Simulation summary

| formula | case | theory | remark | log10 of the uptake rate on oxidised TiN over that on SiO2 (150 °C) | log10 of the uptake rate on oxidised TiN over that on SiO2 (250 °C) | log10 of the uptake rate on oxidised TiN over that on SiO2 (350 °C) |
|---|---|---|---|---|---|---|
| TiN(111) bearing a full monolayer of O on the next N sites, one third of them capped with H, vs. amorphous SiO2 at 4.1 OH/nm² | initial uptake of pentakis(dimethylamido)tantalum with no inhibitor, precursor at 10 Pa | transition-state theory on optB88-vdW//r2SCAN+rVV10 (no better than guessing on published processes) | r2SCAN+rVV10 missed its lab check on sticking probabilities; first steps on ideal surfaces, not a film's selectivity; one patch of a glass that a learned potential made; the slab has a lower form; this approach missed its lab check on selectivity; uptake on oxidised TiN is rough | -12.5 | -12.0 | -11.6 |